Q: What does r2SCAN give for MnPd6Au (P4/mmm)?
A: The Au quadrupolar coupling constant CQ (absolute value) is 18.5 MHz and the frequency of the uppermost Au NQR line is 9.26 MHz.

Task: estimate the r2SCAN result for Ir2InGa2 (I4/mmm).
Answer: electric field gradient Vzz at Ir -36.0 ×10²¹ V/m², asymmetry parameter of the electric field gradient at Ir 0.00, Ir quadrupolar coupling constant CQ (absolute value) 710 MHz and frequency of the uppermost Ir NQR line 355 MHz

Task: estimate the r2SCAN + spin-orbit coupling result for MnNi7As2Te2 (I4/mmm).
Answer: manganese orbital moment m_orb for S ∥ c 0.017 Bohr magnetons and Mn orbital moment for magnetization along the a axis 0.014 Bohr magnetons

Task: estimate the r2SCAN result for ThCr2Si2-type SrCo2Si2 (I4/mmm).
Answer: temperature derivative of thermal pressure in the a direction at 300 K 3.1 MPa/K, compressive thermal stress along b per unit temperature rise in a fixed cell at 300 K 3.1 MPa/K and thermal pressure coefficient along the c axis at 300 K 1.7 MPa/K

Task: estimate the r2SCAN result for Cs2PdAuO4 (Amm2).
Answer: electric field gradient Vzz at Au 24.6 ×10²¹ V/m², asymmetry parameter of the electric field gradient at Au 0.70, Au quadrupolar coupling constant CQ (absolute value) 325 MHz and frequency of the uppermost Au NQR line 175 MHz

Q: What does r2SCAN + spin-orbit coupling give for Fe2Rh2Pt5 (Fmmm)?
A: The iron orbital moment m_orb for S ∥ c is 0.065 Bohr magnetons, the rhodium orbital moment m_orb for S ∥ c is 0.034 Bohr magnetons, the orbital magnetic moment of iron with spins along the b axis is 0.071 Bohr magnetons and the orbital magnetic moment of rhodium with spins along the b axis is 0.026 Bohr magnetons.

Q: What does r2SCAN+rVV10 give for HgI2 on GaS?
A: The potential step due to the interface dipole is 0.034 eV.

Q: What does r2SCAN give for Cu8AuSe6 (R-3)?
A: The electric field gradient Vzz at Au is -0.72 ×10²¹ V/m², the asymmetry parameter of the electric field gradient at Au is 0.00, the Au quadrupolar coupling constant CQ (absolute value) is 9.53 MHz and the frequency of the uppermost Au NQR line is 4.76 MHz.

Q: What does r2SCAN give for the 197Au Mössbauer spectrum of Ag3Au2Zn3 (Pmmm)?
A: The gold quadrupole splitting Δ is -0.77 mm/s, the electric field gradient Vzz at Au is -6.50 ×10²¹ V/m² and the asymmetry parameter of the electric field gradient at Au is 0.84.

Q: What does r2SCAN+rVV10 with HSE06 band edges give for tetragonal AlInAs2(112) [zincblende (110)] on cubic Bi4Si3O12(110) (remark: this method missed its lab check)?
A: The Ec(AlInAs2) - Ec(Bi4Si3O12) is -1.04 eV.

Q: What does r2SCAN give for the 197Au Mössbauer spectrum of Y2CuAu (P21/m)?
A: The gold quadrupole splitting Δ is 2.37 mm/s, the electric field gradient Vzz at Au is 20.9 ×10²¹ V/m² and the asymmetry parameter of the electric field gradient at Au is 0.66.

Q: What does HSE06 + spin-orbit coupling give for the In0.0625Al0.9375N/In0.25Al0.5625Ga0.1875N interface, (0001) orientation, at the in-plane lattice constant of GaN (remark: this method failed a lab check: barrier for holes)?
A: The Ev(In0.0625Al0.9375N) - Ev(In0.25Al0.5625Ga0.1875N) is -0.329 eV.

Task: estimate the r2SCAN result for La4MgIn (C2/m).
Answer: In quadrupolar coupling constant CQ (absolute value) 123 MHz and frequency of the uppermost In NQR line 19.3 MHz

Task: estimate the r2SCAN result for Cu3NiO6 (Cmmm).
Answer: Curie–Weiss temperature 40 K

Task: estimate the r2SCAN result for Y2Co2Si (C2/c).
Answer: Néel temperature 177 K and Curie–Weiss temperature 83 K

Task: estimate the HSE06 result for Ag in an interstitial position in LaSiO glass (atomic ratio La:Si:O = 18.2:18.2:63.6) (avg. over sites) (remark: this method failed its lab check; a learned potential made the glass; the carrier often lies away from the defect).
Answer: charge-state transition level (3+/2+) referenced to the VBM 1.60 eV, charge-state transition level (3+/2+) under the CBM 4.23 eV, charge-state transition level (3+/+) referenced to the VBM 1.25 eV and charge-state transition level (3+/+) under the CBM 4.58 eV

Task: estimate the r2SCAN result for La2TaMoN5 (P21).
Answer: bulk modulus 89.4 GPa and universal anisotropy index A^U 0.64

Task: estimate the r2SCAN result for the 189Os Mössbauer spectrum of GdOs2GeSi (I4mm).
Answer: quadrupolar coupling constant at the Os nucleus 11.78 mm/s, electric field gradient Vzz at Os 16.5 ×10²¹ V/m² and asymmetry parameter of the electric field gradient at Os 0.57

Task: estimate the r2SCAN+rVV10 result for LiOH·H2O (C2/m) (at T = 300 K).
Answer: lattice thermal conductivity (κl) along [100] 6.2 W/(m·K), phonon thermal conductivity along b 7.0 W/(m·K) and κL,c 6.4 W/(m·K)

Q: What does r2SCAN+rVV10 give for NaPb2AcSe4 (I4/mmm)?
A: The 298 K rms displacement ⟨u_c²⟩^(1/2) of selenium atoms is 0.112 Å and the root mean square atomic displacement (Se, ⊥ c, 298 K) is 0.113 Å.

Q: What does r2SCAN give for Ta2Nb5Au (I4/mmm)?
A: The Au quadrupolar coupling constant CQ (absolute value) is 5.69 MHz and the frequency of the uppermost Au NQR line is 2.85 MHz.

Q: What does r2SCAN + spin-orbit coupling give for Cr2Ni3Rh3 (Pmmm)?
A: The anisotropy constant K is 0.68 MJ/m³, the E_MCA is 0.084 meV per magnetic atom, the anisotropy field Ba is 7.5 T, the magnetic hardness parameter κ is 4.04 and the upper bound on (BH)_max is 10 kJ/m³.

Task: estimate the r2SCAN result for a neutral Mg monovacancy in C14 MgCo2 (under magnesium-rich conditions) (remark: ends as Co on Mg's site beside a vacancy of Co).
Answer: change in net magnetisation 0.8 Bohr magnetons

Q: What does HSE06 + spin-orbit coupling give for holes in BaAl2O(BO3)2 (R32) (remark: The holes are so heavy that they may hop rather than move in bands, which the calculation assumes)?
A: The thermopower at 300 K for a doping level of 1e+18 cm⁻³ is 798 μV/K, the thermopower at 300 K for a doping level of 1e+19 cm⁻³ is 600 μV/K, the thermopower at 300 K for a doping level of 1e+20 cm⁻³ is 401 μV/K and the thermopower at 300 K for a doping level of 1e+21 cm⁻³ is 200 μV/K.